When Ga4Al3N7 (R3m) is calculated with PET-OMAD-S (machine-learned potential), the formation energy is -0.7 eV per atom.

When ReRuFeAl (F-43m) is calculated with LDA, the formation energy is -0.1 eV per atom.

We ran PBEsol on ZrMn2Ga3 (P4/mmm) and found that its formation energy is -0.2 eV per atom.

We ran r2SCAN on Ga2GeN (P6_3/mmc) and found that its formation energy is 0.2 eV per atom.

When Ti2MnPt2CoAl2 (C222) (C222 order) is calculated with r2SCAN (remark: doubtful), the formation energy is -0.8 eV per atom.

We ran rVV10 on C8O4Te2 (Pnnm) and found that its formation energy is -0.1 eV per atom.

When GeNS3 (R-3) is calculated with rev-vdW-DF2, the formation energy is 0.2 eV per atom.

When BaYLiTe3 (P2_1/m) is calculated with r2SCAN, the formation energy is -1.7 eV per atom.

We ran PBEsol on BaWP3 (C2/m) and found that its formation energy is -0.4 eV per atom.

We ran PBEsol on nickel tantalate (Cmmm) (remark: not the ground state) and found that its formation energy is -2.4 eV per atom.

When Sr2PdPt5Al4 (Cmmm) is calculated with PET-OMat-S (machine-learned potential), the formation energy is -1.0 eV per atom.

We ran optPBE-vdW on FeMg6Ge2 (P-62m) and found that its formation energy is 0.0 eV per atom.

We ran SOGGA on ordered GeS0.25Se0.75 (Cmmm) and found that its formation energy is -0.2 eV per atom.

We ran r2SCAN on Ba2Y2Si2O (I4/mmm) and found that its formation energy is -1.4 eV per atom.

We ran WC on MgPt2Ga (Fm-3m) and found that its formation energy is -0.7 eV per atom.

We ran N12 on CaIn5O8 (F-43m) and found that its formation energy is -1.7 eV per atom.